Simulation summary

Si(001)-(2×1):Br, neutral Te atom on Si's site, periodic surface cell, 2.36 nm² / r2SCAN+rVV10 (remark: includes a rearrangement of the surface) / mean length of the Te atom's bonds to the host (in the third atomic layer (under a dimer row)): 2.58 Å